DFT results

crystal	symmetry	method	electrical resistivity at 300 K [μΩ-cm]
Ir6 Ru1 Zr1	P4/mmm, No. 123	r2SCAN	15.7
Mg1 Pt4 Sb1 Zn1	P4/mmm, No. 123	r2SCAN	5.6
TaNbWMo	P4mm	PBEsol	4.4
Ti2Pt	I4/mmm	r2SCAN	19.3
Cu2 Si1	P-62m, No. 189	r2SCAN	16.2
C1 N2 Ta3 Zr3	P3m1, No. 156	r2SCAN	63.9
Au1 Ba2 Sb1	P4/mmm, No. 123	PBEsol	70.0
C1 Hf1 S1 Zr1	P-6m2, No. 187	PBEsol	12.9